DFT results

RPBE//r²SCAN+rVV10 gives the reaction O(surface) + Br2(g) → 2 Br(surface) + 1/2 O2(g) on initially bare m-WO3(001) after substitution of 2.8 O/nm² by 2 Br per O removed (surface area of 1.08 nm² per cell) (remark: not checked against measurements) a mean ΔE_rxn from zero up to this coverage of 1.76 eV.
RPBE//r²SCAN+rVV10 gives the reaction H(g) → H(surface) on initially bare Nb(110), after adsorbing 3.3 H per nm² (0.92 nm² cell) (remark: r2SCAN+rVV10 missed its lab check) a mean ΔE_rxn from zero up to this coverage of -3.12 eV.
RPBE//r²SCAN+rVV10 gives the reaction HF(g) → HF(surface, split or whole) on rearranged form of bare β-Si3N4(0001), after adsorbing 4.7 HF per nm² (1.50 nm² cell) (remark: not checked against measurements; a rebuilt layer, which a real surface needn't reach; its edge-sharing tetrahedra may be unusually reactive) a mean ΔE_rxn from zero up to this coverage of -3.30 eV and a coverage-averaged reaction energy, 2.7 nm⁻² → this coverage of -3.07 eV.
r²SCAN+rVV10 predicts that the reaction H(surface) + 1/2 I2(g) → I(surface) + 1/2 H2(g) on I-substituted H/4H-SiC(000-1) (one H atop each outermost C, 1.0 H per nm² replaced) (surface area of 0.98 nm² per cell) (remark: this method missed its lab check on metals; on the hexagonally stacked one of this polytype's two terraces) has a mean ΔE_rxn from zero up to this coverage of 0.20 eV.